compound, case, theory, remark, result
4H-SiC, "N–Ti defect pair (N_C–Ti_Si), 4H polytype, charge +1, on the C site with 4 Si at 1.88 to 1.90 Å and the Si site with 4 C at 1.88 to 1.89 Å, atom: N with 3 Si at 1.86 to 1.87 Å and 1 Ti at 2.03 Å, part of the defect", r2SCAN, -, Bader charge of N (ground state) -2.19 e
Hf0.5Zr0.5O2-on-SiO2 dielectric stack on the (001) surface of silicon, Si atom (bonded to 3 O at 1.69 to 1.78 Å and 1 Zr at 3.26 Å; 1.3 Å from the defect's centre; 0.7 Å into the amorphous SiO2 from the SiO2/Hf0.5Zr0.5O2 interface nearest the channel's lower face) at an O vacancy (charge 0; 0.1 Å into the amorphous Hf0.5Zr0.5O2 from the SiO2/Hf0.5Zr0.5O2 interface nearest the channel's lower face) in a stack, PBEsol ΔSCF on HSE06 geometries, atoms' shifts narrowly missed their lab check; one small model of the interface; a final state kept from drawing electrons into an empty level; the frozen core made Si's shifts 12% too large in test molecules; includes this model's interface dipole, core-level Si 2p binding-energy shift (relative to the mean line inside the Si without the defect) 2.47 eV; initial-state part of the Si 2p shift (relative to the mean line inside the Si without the defect) 1.12 eV; final-state (screening) part of the Si 2p shift (relative to the mean line inside the Si without the defect) 1.35 eV
"amorphous H12Si108 (a-Si:H, 10 at.% H)", "reaction Si-Si + HCl → Si-Cl + H-Si of one molecule with one Si-Si bond, at one 2.33 Å bond picked for a low transition state, with the attacked Si bonded to 4 Si, and the leaving Si to 4 Si at angles of 89°, 111° and 134° to the bond, in the product", r2SCAN+rVV10, a learned potential made the glass, Bader charge of the attacked Si 0.69 e; Bader charge of the leaving Si 0.41 e; Bader charge of the molecule's Cl -0.75 e; Bader charge of the transferred H -0.73 e
Cl on O's site in amorphous In-Ga-Zn oxide (In:Ga:Zn = 3:2:1), "at an O site originally bonded to Ga at 1.88 Å, Ga at 1.89 Å, In at 2.25 Å, In at 2.29 Å, Fermi level at the conduction band minimum, against ½Cl2 and ½O2", DD-PBE0, a learned potential made the glass; not checked against measurements; one site in one model; includes a lasting rearrangement of the glass, formation energy (charge +1) 2.51 eV